Relaxed structures from a DFT study of N on C's site at the Si core of the Frank partial of vacancy type in SiC (P63mc)

They can include metastable forms and reference structures, such as a clean host or a free molecule. Learned potentials proposed many of the starting structures, and made any amorphous part.

The defect in the dipole's cell (C359NSi360, charge +1), relaxed in r2SCAN:
720
Lattice="15.9459 -19.0004 0.0069 16.0182 19.0004 0.1043 0 0 12.3107" pbc="T T T"
Si 19.47 -8.438 0.049
C 21.252 -8.993 0.053
Si 24.795 -8.041 0.066
C 14.196 -6.488 0.051
C 19.481 -6.548 0.074
C 24.792 -6.148 0.072
Si 15.98 -5.93 0.069
Si 21.23 -5.875 0.071
C 16.032 -4.06 0.106
C 21.268 -4.005 0.108
C 10.71 -3.706 0.068
Si 17.792 -3.438 0.112
Si 12.549 -3.335 0.104
C 8.99 2.866 0.12
Si 21.25 3.991 0.147
C 10.689 5.606 0.117
Si 7.117 5.745 0.066
C 16.012 5.93 0.124
C 21.277 5.85 0.107
Si 12.458 6.375 0.12
Si 17.772 6.571 0.116
C 7.126 7.656 0.065
C 12.466 8.256 0.097
C 17.769 8.464 0.091
Si 10.658 8.681 0.086
Si 15.992 9.078 0.091
C 10.658 10.57 0.065
C 17.873 -1.566 0.152
C 12.693 -1.51 0.188
Si 10.981 -0.869 0.237
Si 16.131 -0.934 0.162
Si 21.349 -0.916 0.155
C 16.128 0.93 0.195
Si 14.391 1.551 0.21
Si 19.54 1.55 0.224
C 14.296 3.411 0.164
C 19.496 3.419 0.158
Si 10.735 3.746 0.155
Si 16.034 4.057 0.155
C 11.045 0.919 0.296
C 21.28 0.91 0.306
Si 9.224 1.025 0.399
Si 6.355 0.231 1.222
C 4.491 -0.356 1.343
C 25.26 0.448 1.345
C 7.998 -3.315 1.405
C 2.626 -2.901 1.442
Si 4.456 -2.305 1.416
Si 0.79 0.325 1.423
C 16.781 -16.753 1.467
C 18.617 -14.2 1.519
C 13.232 -14.039 1.499
Si 15.031 -13.488 1.512
Si 20.405 -13.519 1.547
C 15.04 -11.57 1.542
C 9.73 -11.098 1.517
Si 13.284 -10.822 1.536
C 7.944 -8.385 1.5
Si 11.513 -8.145 1.538
C 6.164 -5.672 1.475
Si 7.97 -5.221 1.461
Si 24.215 -1.094 1.541
C 30.891 -0.306 1.535
Si 27.191 0.533 1.477
C 6.349 2.287 1.479
Si 2.664 2.878 1.468
C 20.4 -11.587 1.574
Si 18.605 -10.998 1.561
C 18.597 -9.097 1.581
C 13.265 -8.93 1.554
C 23.923 -8.743 1.601
Si 16.827 -8.458 1.577
Si 22.117 -8.308 1.596
C 16.844 -6.568 1.604
C 22.121 -6.425 1.611
C 11.519 -6.264 1.556
Si 18.606 -5.94 1.615
Si 13.338 -5.831 1.592
Si 23.861 -5.73 1.601
C 18.647 -4.066 1.644
C 13.399 -3.982 1.639
N 23.823 -3.908 1.599
Si 20.387 -3.404 1.643
Si 9.817 -3.009 1.61
Si 25.499 -2.956 1.591
C 29.105 -2.934 1.565
C 27.364 2.518 1.561
Si 29.188 3.027 1.573
Si 8.038 3.307 1.632
Si 23.878 3.803 1.576
C 8.029 5.22 1.618
C 23.933 5.647 1.588
Si 25.754 6.005 1.6
Si 9.777 6.096 1.647
Si 20.416 6.51 1.643
C 9.795 7.984 1.629
Si 7.981 8.371 1.606
C 15.123 8.423 1.635
C 20.418 8.391 1.621
Si 23.994 8.726 1.608
Si 13.33 8.939 1.631
Si 18.656 9.078 1.625
C 13.319 10.841 1.608
C 18.641 10.977 1.606
Si 11.514 11.295 1.602
Si 22.202 11.418 1.601
Si 16.859 11.633 1.603
C 11.498 13.212 1.589
C 16.84 13.556 1.582
Si 13.222 14.086 1.58
Si 18.639 14.175 1.575
Si 14.974 16.756 1.553
Si 15.181 -3.417 1.651
C 15.279 -1.554 1.699
C 20.486 -1.548 1.686
Si 13.55 -0.914 1.726
Si 18.725 -0.936 1.696
Si 16.96 1.563 1.734
C 11.681 3.322 1.706
C 16.898 3.438 1.697
C 22.094 3.356 1.691
Si 13.411 3.991 1.698
Si 18.643 4.055 1.692
C 13.372 5.843 1.664
C 18.643 5.93 1.659
Si 15.127 6.536 1.659
C 9.951 -1.178 1.805
C 13.57 0.927 1.758
C 18.699 0.926 1.753
Si 11.83 1.507 1.809
Si 22.168 1.514 1.882
C 8.765 -0.067 2.047
C 7.282 -0.558 2.61
Si 24.482 1.279 2.832
Si 7.18 -2.508 2.899
Si 3.566 0.306 2.915
C 14.039 -16.692 3.003
Si 15.874 -16.097 3.012
C 15.912 -14.173 3.046
Si 12.382 -13.296 3.043
Si 8.846 -7.846 3.039
C 8.832 -5.947 3.018
Si 5.312 -4.946 3.006
C 5.344 -3.002 2.966
C 1.716 -0.324 2.952
C 28.056 -0.272 3.038
C 3.586 2.238 2.998
Si 5.404 2.908 3.026
Si 17.712 -13.557 3.061
C 17.716 -11.637 3.093
C 12.383 -11.384 3.07
Si 15.941 -10.97 3.087
Si 21.263 -10.887 3.121
Si 10.636 -10.567 3.06
C 15.935 -9.074 3.109
C 21.252 -8.993 3.128
C 10.6 -8.676 3.07
Si 14.176 -8.366 3.101
Si 19.47 -8.438 3.126
Si 24.795 -8.041 3.138
C 14.196 -6.488 3.128
C 19.481 -6.548 3.149
C 24.792 -6.149 3.128
Si 15.98 -5.93 3.147
Si 10.661 -5.57 3.095
Si 26.528 -5.276 3.133
C 10.71 -3.706 3.145
C 26.466 -3.348 3.117
Si 28.159 -2.326 3.094
C 23.154 -1.452 3.1
Si 29.964 0.358 3.071
C 24.699 3.092 3.092
Si 26.545 3.327 3.111
C 5.382 4.872 3.079
C 26.601 5.247 3.135
Si 7.117 5.745 3.144
Si 23.075 6.332 3.139
C 7.126 7.656 3.142
C 23.077 8.205 3.145
C 10.658 10.57 3.143
C 21.304 10.848 3.143
C 15.974 10.982 3.146
Si 14.176 11.551 3.142
Si 19.538 11.588 3.141
C 14.146 13.494 3.122
C 19.527 13.508 3.118
Si 15.93 14.188 3.117
C 15.899 16.117 3.094
Si 17.727 16.752 3.083
Si 21.23 -5.875 3.158
C 16.032 -4.06 3.183
C 21.267 -4.006 3.161
Si 17.792 -3.438 3.189
Si 12.549 -3.335 3.182
Si 22.98 -3.319 3.153
C 17.873 -1.566 3.23
Si 16.131 -0.934 3.241
Si 21.35 -0.917 3.228
C 8.99 2.866 3.197
C 14.296 3.411 3.241
C 19.496 3.419 3.235
Si 10.735 3.746 3.233
Si 21.25 3.991 3.226
Si 16.034 4.057 3.232
C 10.689 5.606 3.194
C 16.012 5.93 3.202
C 21.277 5.851 3.184
Si 12.458 6.375 3.198
Si 17.772 6.571 3.194
C 12.466 8.256 3.175
C 17.769 8.464 3.168
Si 10.658 8.681 3.165
Si 21.321 8.958 3.155
Si 15.992 9.078 3.169
C 12.693 -1.51 3.266
Si 10.981 -0.869 3.315
C 16.128 0.93 3.273
Si 19.542 1.55 3.302
Si 14.391 1.551 3.287
C 11.045 0.92 3.373
C 21.284 0.909 3.384
Si 9.224 1.025 3.477
Si 6.355 0.231 4.299
C 4.491 -0.356 4.421
C 25.253 0.457 4.42
C 16.781 -16.753 4.545
Si 7.97 -5.221 4.539
C 7.998 -3.315 4.483
C 2.625 -2.901 4.52
Si 4.456 -2.305 4.494
Si 0.789 0.325 4.5
Si 2.664 2.878 4.545
C 18.617 -14.2 4.596
C 13.232 -14.038 4.577
Si 15.031 -13.488 4.589
Si 20.405 -13.519 4.625
C 15.041 -11.57 4.62
C 9.73 -11.097 4.595
Si 18.606 -10.998 4.639
Si 13.285 -10.821 4.613
C 13.265 -8.93 4.632
C 7.944 -8.385 4.578
Si 11.513 -8.145 4.616
C 11.52 -6.264 4.634
C 6.164 -5.672 4.553
C 29.098 -2.934 4.639
Si 24.23 -1.106 4.619
C 30.89 -0.306 4.613
Si 27.185 0.533 4.555
C 6.349 2.287 4.556
C 27.364 2.519 4.638
Si 14.97 16.756 4.629
C 20.401 -11.587 4.651
C 18.597 -9.097 4.659
C 23.924 -8.742 4.676
Si 16.827 -8.458 4.655
Si 22.115 -8.31 4.675
C 16.845 -6.568 4.682
C 22.116 -6.439 4.689
Si 18.608 -5.94 4.693
Si 13.339 -5.831 4.67
Si 23.86 -5.72 4.685
C 18.653 -4.066 4.717
C 13.399 -3.982 4.717
C 23.845 -3.898 4.662
Si 15.182 -3.418 4.729
Si 20.398 -3.406 4.722
Si 9.817 -3.009 4.688
Si 25.496 -2.977 4.674
Si 29.187 3.027 4.651
Si 8.038 3.307 4.71
Si 23.878 3.802 4.655
C 8.029 5.219 4.696
C 23.933 5.647 4.665
C 13.372 5.842 4.741
C 18.642 5.931 4.736
Si 25.754 6.006 4.678
Si 9.777 6.096 4.725
Si 15.127 6.536 4.737
Si 20.416 6.51 4.721
C 9.796 7.983 4.706
Si 7.982 8.373 4.683
C 15.123 8.423 4.712
C 20.418 8.391 4.699
Si 23.994 8.726 4.685
Si 13.33 8.94 4.709
Si 18.656 9.078 4.703
C 13.318 10.842 4.685
C 18.641 10.977 4.683
Si 11.512 11.296 4.681
Si 22.202 11.418 4.679
Si 16.859 11.633 4.681
C 11.493 13.215 4.666
C 16.84 13.556 4.66
Si 13.218 14.087 4.657
Si 18.639 14.175 4.653
C 15.279 -1.554 4.777
C 20.492 -1.548 4.761
Si 13.55 -0.914 4.803
Si 18.729 -0.938 4.773
C 13.571 0.927 4.836
C 18.7 0.926 4.83
Si 16.96 1.562 4.811
C 11.681 3.322 4.784
C 16.898 3.438 4.775
C 22.094 3.358 4.768
Si 13.412 3.99 4.775
Si 18.643 4.056 4.77
C 9.951 -1.178 4.883
Si 11.83 1.507 4.887
Si 22.168 1.515 4.964
C 8.765 -0.067 5.125
C 7.282 -0.558 5.688
Si 24.477 1.279 5.909
C 5.344 -3.002 6.044
Si 7.18 -2.508 5.977
C 1.716 -0.324 6.029
Si 3.566 0.306 5.993
C 14.039 -16.692 6.08
Si 15.873 -16.097 6.09
C 15.912 -14.173 6.123
Si 17.712 -13.557 6.139
Si 12.382 -13.296 6.121
C 12.383 -11.383 6.148
Si 10.637 -10.567 6.137
C 10.6 -8.676 6.148
Si 8.846 -7.846 6.117
C 8.832 -5.947 6.096
Si 5.312 -4.946 6.084
C 28.056 -0.27 6.116
Si 29.961 0.358 6.149
C 3.585 2.238 6.076
Si 5.404 2.908 6.104
C 17.716 -11.637 6.171
Si 15.941 -10.97 6.164
Si 21.263 -10.888 6.199
C 15.935 -9.074 6.186
C 21.251 -8.997 6.207
Si 14.177 -8.366 6.178
Si 19.471 -8.438 6.204
Si 24.799 -8.045 6.22
C 14.196 -6.488 6.206
C 19.48 -6.548 6.228
C 24.799 -6.171 6.215
Si 15.981 -5.93 6.224
Si 21.232 -5.871 6.233
Si 10.661 -5.57 6.173
Si 26.521 -5.27 6.213
C 21.255 -4.003 6.25
C 10.71 -3.706 6.223
Si 22.987 -3.318 6.215
C 26.489 -3.34 6.205
Si 28.157 -2.329 6.177
C 23.155 -1.425 6.186
C 24.699 3.093 6.171
Si 26.544 3.327 6.188
C 5.382 4.872 6.157
C 26.601 5.248 6.212
Si 7.117 5.745 6.222
Si 23.075 6.332 6.216
C 7.126 7.656 6.219
C 23.077 8.205 6.223
C 17.769 8.464 6.246
Si 10.66 8.679 6.243
Si 21.321 8.958 6.233
Si 15.992 9.078 6.246
C 10.663 10.563 6.221
C 21.303 10.848 6.22
C 15.974 10.982 6.224
Si 14.175 11.552 6.22
Si 19.538 11.588 6.218
C 14.144 13.495 6.199
C 19.527 13.508 6.196
Si 15.928 14.188 6.194
C 15.897 16.118 6.171
Si 17.726 16.752 6.16
C 16.034 -4.06 6.26
Si 17.796 -3.438 6.266
Si 12.549 -3.335 6.26
C 17.876 -1.566 6.307
C 12.693 -1.51 6.344
Si 16.133 -0.935 6.318
Si 21.357 -0.914 6.308
C 8.99 2.865 6.275
C 14.296 3.41 6.319
C 19.495 3.421 6.313
Si 10.735 3.745 6.31
Si 21.249 3.992 6.303
Si 16.034 4.057 6.31
C 10.689 5.605 6.272
C 16.012 5.93 6.279
C 21.277 5.851 6.262
Si 12.459 6.374 6.275
Si 17.771 6.571 6.271
C 12.468 8.253 6.253
Si 10.981 -0.869 6.393
C 16.129 0.93 6.35
Si 14.391 1.551 6.364
Si 19.54 1.551 6.38
C 11.045 0.919 6.451
C 21.277 0.913 6.461
Si 9.224 1.025 6.555
Si 6.355 0.231 7.377
C 4.491 -0.356 7.498
C 25.257 0.46 7.499
C 16.781 -16.753 7.623
C 6.164 -5.672 7.631
Si 7.97 -5.221 7.617
C 7.998 -3.315 7.561
C 2.624 -2.901 7.598
Si 4.455 -2.305 7.571
Si 0.789 0.325 7.578
Si 27.186 0.534 7.632
C 6.349 2.287 7.634
Si 2.664 2.878 7.623
C 18.617 -14.2 7.674
C 13.232 -14.038 7.654
Si 15.031 -13.488 7.667
Si 20.405 -13.519 7.703
C 15.041 -11.57 7.697
C 20.401 -11.588 7.729
C 9.73 -11.097 7.673
Si 18.606 -10.998 7.717
Si 13.285 -10.821 7.691
C 18.597 -9.097 7.737
C 13.265 -8.93 7.71
Si 16.828 -8.458 7.732
C 7.944 -8.385 7.656
Si 11.513 -8.145 7.694
C 11.52 -6.263 7.712
Si 13.339 -5.831 7.747
Si 25.496 -2.976 7.748
C 29.105 -2.932 7.72
Si 24.229 -1.102 7.694
C 30.89 -0.306 7.69
C 27.365 2.52 7.716
Si 29.188 3.028 7.729
Si 23.878 3.803 7.732
C 23.933 5.647 7.743
C 11.494 13.214 7.744
C 16.839 13.557 7.737
Si 13.217 14.089 7.735
Si 18.638 14.175 7.73
Si 14.97 16.756 7.708
C 23.924 -8.748 7.756
Si 22.117 -8.31 7.752
C 16.844 -6.568 7.76
C 22.117 -6.44 7.766
Si 18.607 -5.939 7.77
Si 23.863 -5.716 7.757
C 18.649 -4.066 7.799
C 13.401 -3.982 7.794
C 23.844 -3.894 7.754
Si 15.184 -3.418 7.806
Si 20.395 -3.406 7.799
Si 9.817 -3.009 7.765
C 20.493 -1.547 7.84
Si 8.038 3.307 7.788
C 22.094 3.358 7.846
Si 18.642 4.056 7.847
C 8.029 5.22 7.774
C 13.373 5.841 7.819
C 18.642 5.931 7.814
Si 25.754 6.006 7.756
Si 9.777 6.095 7.802
Si 15.127 6.536 7.814
Si 20.416 6.51 7.799
C 9.797 7.981 7.784
Si 7.982 8.371 7.761
C 15.124 8.423 7.79
C 20.418 8.392 7.777
Si 23.994 8.726 7.763
Si 13.33 8.94 7.787
Si 18.656 9.078 7.78
C 13.319 10.841 7.763
C 18.641 10.977 7.761
Si 11.512 11.296 7.757
Si 22.202 11.418 7.757
Si 16.858 11.634 7.759
C 15.28 -1.554 7.855
Si 13.551 -0.915 7.881
Si 18.731 -0.937 7.851
C 13.571 0.927 7.913
C 18.698 0.926 7.908
Si 16.959 1.562 7.889
C 11.681 3.322 7.862
C 16.898 3.438 7.852
Si 13.412 3.99 7.853
C 9.951 -1.178 7.96
Si 11.83 1.507 7.965
Si 22.166 1.515 8.039
C 8.765 -0.067 8.202
C 7.282 -0.558 8.766
Si 24.477 1.278 8.984
C 5.344 -3.002 9.121
Si 7.18 -2.508 9.054
C 1.716 -0.324 9.107
Si 3.566 0.306 9.07
C 14.04 -16.692 9.158
Si 15.874 -16.097 9.167
C 15.912 -14.173 9.201
Si 17.712 -13.557 9.217
Si 12.382 -13.296 9.198
C 17.716 -11.637 9.248
C 12.383 -11.383 9.225
Si 15.941 -10.97 9.242
Si 10.637 -10.567 9.215
C 10.6 -8.676 9.226
Si 8.846 -7.846 9.195
C 8.832 -5.947 9.173
Si 5.312 -4.946 9.162
C 28.057 -0.27 9.194
Si 29.961 0.358 9.226
C 3.585 2.238 9.153
Si 5.404 2.908 9.181
C 24.699 3.093 9.249
C 5.382 4.872 9.235
Si 17.726 16.752 9.238
Si 21.263 -10.888 9.277
C 15.935 -9.074 9.264
C 21.251 -8.997 9.285
Si 14.177 -8.366 9.256
Si 19.471 -8.438 9.282
Si 24.799 -8.045 9.295
C 14.196 -6.488 9.284
C 19.481 -6.548 9.306
C 24.799 -6.17 9.296
Si 15.981 -5.93 9.302
Si 21.232 -5.87 9.306
Si 10.661 -5.57 9.25
Si 26.521 -5.27 9.289
C 16.035 -4.06 9.34
C 21.255 -4.003 9.33
C 10.71 -3.706 9.3
Si 17.796 -3.438 9.345
Si 12.549 -3.335 9.337
Si 22.987 -3.317 9.292
C 26.489 -3.339 9.285
Si 28.157 -2.329 9.254
C 23.155 -1.425 9.269
Si 26.544 3.327 9.265
C 26.601 5.247 9.29
C 10.689 5.605 9.35
Si 7.117 5.745 9.3
C 21.277 5.851 9.34
Si 23.075 6.332 9.294
Si 17.771 6.571 9.349
C 7.127 7.656 9.298
C 23.077 8.205 9.301
C 12.468 8.254 9.33
C 17.769 8.464 9.324
Si 10.66 8.679 9.32
Si 21.321 8.958 9.311
Si 15.992 9.078 9.324
C 10.663 10.563 9.298
C 21.303 10.848 9.298
C 15.974 10.982 9.302
Si 14.175 11.552 9.297
Si 19.538 11.588 9.296
C 14.144 13.495 9.278
C 19.527 13.508 9.274
Si 15.928 14.188 9.273
C 15.898 16.118 9.251
C 17.876 -1.566 9.385
C 12.693 -1.51 9.421
Si 16.133 -0.935 9.396
Si 21.357 -0.914 9.385
C 16.128 0.93 9.428
Si 14.391 1.551 9.442
C 8.99 2.865 9.353
C 14.296 3.41 9.397
C 19.495 3.421 9.391
Si 10.735 3.745 9.388
Si 21.249 3.991 9.38
Si 16.034 4.057 9.388
C 16.012 5.93 9.357
Si 12.459 6.374 9.353
Si 10.981 -0.869 9.47
C 11.045 0.919 9.529
C 21.277 0.913 9.538
Si 19.539 1.551 9.457
Si 9.224 1.025 9.632
Si 6.355 0.231 10.455
C 7.998 -3.315 10.638
Si 4.456 -2.305 10.649
C 4.491 -0.356 10.576
C 25.258 0.457 10.578
C 16.781 -16.753 10.7
C 13.232 -14.038 10.732
Si 15.031 -13.488 10.745
C 7.944 -8.385 10.733
C 6.164 -5.672 10.708
Si 7.97 -5.221 10.694
C 2.625 -2.901 10.675
Si 0.789 0.325 10.656
Si 27.188 0.533 10.709
C 6.349 2.287 10.712
Si 2.664 2.878 10.701
C 18.617 -14.2 10.752
Si 20.405 -13.519 10.78
C 15.041 -11.57 10.775
C 20.401 -11.587 10.807
C 9.73 -11.098 10.75
Si 18.606 -10.998 10.794
Si 13.285 -10.822 10.768
C 18.597 -9.097 10.814
C 13.265 -8.93 10.787
C 23.924 -8.742 10.836
Si 16.828 -8.458 10.81
Si 22.115 -8.31 10.828
Si 11.513 -8.145 10.771
C 16.845 -6.568 10.838
C 22.116 -6.439 10.844
C 11.52 -6.264 10.789
Si 18.608 -5.94 10.847
Si 13.339 -5.831 10.825
Si 23.86 -5.719 10.829
C 23.845 -3.897 10.846
Si 9.817 -3.009 10.843
Si 25.496 -2.976 10.821
C 29.099 -2.934 10.802
Si 24.231 -1.103 10.77
C 30.89 -0.306 10.768
C 27.365 2.519 10.794
Si 29.188 3.027 10.806
Si 23.878 3.801 10.809
C 23.933 5.646 10.821
Si 25.754 6.005 10.833
Si 7.982 8.373 10.839
Si 23.994 8.726 10.841
C 13.318 10.842 10.841
C 18.641 10.977 10.839
Si 11.512 11.296 10.833
Si 22.202 11.418 10.834
Si 16.859 11.633 10.836
C 11.493 13.215 10.823
C 16.84 13.556 10.815
Si 13.218 14.087 10.814
Si 18.639 14.175 10.808
Si 14.97 16.756 10.787
C 18.653 -4.066 10.881
C 13.399 -3.982 10.872
Si 15.182 -3.417 10.884
Si 20.399 -3.406 10.875
C 15.279 -1.554 10.932
C 20.493 -1.548 10.92
Si 18.729 -0.937 10.928
Si 8.039 3.307 10.865
C 11.681 3.322 10.939
C 16.898 3.438 10.93
C 22.094 3.356 10.924
Si 13.412 3.99 10.931
Si 18.643 4.056 10.925
C 8.029 5.22 10.852
C 13.372 5.842 10.897
C 18.642 5.931 10.892
Si 9.777 6.096 10.88
Si 15.127 6.536 10.892
Si 20.416 6.51 10.876
C 9.796 7.983 10.861
C 15.123 8.423 10.868
C 20.418 8.391 10.854
Si 13.33 8.94 10.864
Si 18.656 9.078 10.858
C 9.951 -1.178 11.038
Si 13.551 -0.914 10.958
C 13.571 0.927 10.991
C 18.699 0.926 10.986
Si 11.83 1.507 11.042
Si 16.96 1.562 10.967
Si 22.166 1.513 11.114
C 8.765 -0.067 11.28
C 7.282 -0.558 11.843
Si 7.18 -2.508 12.132
Si 3.566 0.306 12.148
Si 24.48 1.276 12.06
C 14.039 -16.692 12.236
Si 15.874 -16.097 12.245
Si 5.312 -4.946 12.239
C 5.344 -3.002 12.199
C 1.716 -0.324 12.185
C 3.586 2.238 12.231
C 15.912 -14.173 12.279
Si 17.712 -13.557 12.294
Si 12.382 -13.297 12.276
C 17.716 -11.637 12.326
C 12.383 -11.384 12.303
Si 15.941 -10.97 12.319
Si 10.636 -10.567 12.293
C 15.935 -9.074 12.342
C 10.6 -8.676 12.303
Si 14.176 -8.366 12.334
Si 8.846 -7.846 12.272
C 8.832 -5.947 12.251
Si 10.661 -5.57 12.328
Si 28.16 -2.326 12.337
C 28.057 -0.271 12.272
Si 29.964 0.358 12.304
Si 5.404 2.908 12.259
C 24.699 3.09 12.328
Si 26.545 3.326 12.343
C 5.382 4.872 12.312
Si 15.93 14.188 12.35
C 15.9 16.118 12.328
Si 17.728 16.752 12.316
Si 21.263 -10.887 12.355
Si 26.529 -5.276 12.369
Si 22.98 -3.318 12.354
C 26.468 -3.348 12.371
C 23.152 -1.449 12.357
C 26.601 5.246 12.368
Si 23.075 6.332 12.372
C 23.077 8.205 12.378
Si 21.321 8.958 12.389
C 21.304 10.848 12.376
C 15.974 10.982 12.38
Si 14.176 11.551 12.375
Si 19.538 11.588 12.374
C 14.146 13.494 12.355
C 19.527 13.508 12.351
